DFT results

HSE06@PBE run on MgTaNbO₆ [P-42₁m, no. 113], (100) slab, 7.1 Å film finished: electron affinity = 4.3 eV